Calculated properties

Formula	Method	Remark	Result
amorphous As17Ge35Se48	r2SCAN+rVV10	a learned potential made the glass	mass density (ρ) 4.572 g/cc; E 25.6 GPa; mean number of nearest neighbours 2.86; bond length (mean) 2.435 Å; E_form -0.108 eV/atom
amorphous La0.95Hf0.05O1.525	r2SCAN meta-GGA	a learned potential made the glass	low-frequency dielectric constant 29.3
amorphous Si52Ca48 oxynitride with 19% N	r2SCAN meta-GGA	a learned potential made the glass	low-frequency dielectric constant 9.43
amorphous Zr0.73Sr0.14Ta0.13O1.925	r2SCAN+rVV10	a learned potential made the glass	mass density (ρ) 5.721 g/cc; E 117 GPa; average cation CN 6.54; bond length (mean) 2.193 Å; E_form -3.55 eV/atom
amorphous Ge48Te36Se16	r2SCAN with HSE06's shift	a learned potential made the glass	optical constant n at 1550 nm 4.410
amorphous Si0.77Zr0.18B0.05OxNy (N/(N+O) = 0.26)	r2SCAN+rVV10	a learned potential made the glass	mass density (ρ) 3.015 g/cc; E 104 GPa; average cation CN 4.20; bond length (mean) 1.750 Å; E_form -2.48 eV/atom
amorphous Si0.93Zr0.07OxNy (N/(N+O) = 0.82)	r2SCAN meta-GGA	a learned potential made the glass	low-frequency dielectric constant 8.67
amorphous S28Sb20Te52	a learned potential	-	mass density (ρ) 5.166 g/cc; atomic number density ρ0 31.21 atoms/nm³; mean number of nearest neighbours per atom 2.55
amorphous La55Hf45 oxide	r2SCAN meta-GGA	a learned potential made the glass	low-frequency dielectric constant 22.5
amorphous Zr0.63Si0.31Hf0.06O2	r2SCAN meta-GGA	a learned potential made the glass	low-frequency dielectric constant 14.4
amorphous As8Ge17Se75	r2SCAN with HSE06's shift	a learned potential made the glass; this method failed a lab check: Tauc gap, between like materials	calculated Tauc gap energy ET 1.71 eV
glassy In<sub>0.65</sub>Sn<sub>0.15</sub>Al<sub>0.13</sub>Ga<sub>0.07</sub>O<sub>1.58</sub>	r2SCAN with HSE06's shift	a learned potential made the glass	optical constant n at 633 nm 2.058
amorphous Al59Ta34La7 oxide	r2SCAN+rVV10	a learned potential made the glass	mass density (ρ) 5.426 g/cc; E 111 GPa; average cation CN 5.14; bond length (mean) 1.937 Å; E_form -3.18 eV/atom
amorphous Si68Mg22B10 oxynitride with 25% N	r2SCAN with HSE06's shift	a learned potential made the glass	calculated Tauc gap energy ET 5.57 eV; optical constant n at 633 nm 1.633
amorphous Hf79Si13Al8 oxide	r2SCAN with HSE06's shift	a learned potential made the glass	calculated Tauc gap energy ET 5.49 eV; optical constant n at 633 nm 1.985
amorphous Si0.6Al0.28La0.12O1.8	HSE06 hybrid DFT	a learned potential made the glass	calculated band gap (tail states included) 5.82 eV
amorphous Si65La18Al17 oxide	a learned potential	-	mass density (ρ) 3.087 g/cc; atomic number density ρ0 68.14 atoms/nm³; average cation coordination 4.544
amorphous Al0.75Hf0.1Zr0.1Si0.05O1.625	r2SCAN with HSE06's shift	a learned potential made the glass	calculated Tauc gap energy ET 5.76 eV; optical constant n at 633 nm 1.771
amorphous Ge0.1Te0.9O2	r2SCAN with HSE06's shift	a learned potential made the glass	calculated Tauc gap energy ET 3.50 eV; optical constant n at 633 nm 2.173
amorphous Si0.64Al0.21Y0.15O1.82	r2SCAN meta-GGA	a learned potential made the glass	E_form -3.066 eV/atom
amorphous Ge24S39Sb37	r2SCAN with HSE06's shift	a learned potential made the glass	optical constant n at 1550 nm 4.049
amorphous In0.55Ga0.3Si0.15O1.575	r2SCAN with HSE06's shift	a learned potential made the glass	optical constant n at 633 nm 1.928
amorphous Hf0.63Mg0.22Al0.15O1.705	r2SCAN meta-GGA	a learned potential made the glass	low-frequency dielectric constant 17.4
amorphous Al45Ti29Hf17Zr9 oxide	r2SCAN+rVV10	a learned potential made the glass	mass density (ρ) 4.954 g/cc; E 156 GPa; average cation CN 5.50; bond length (mean) 1.949 Å; E_form -3.38 eV/atom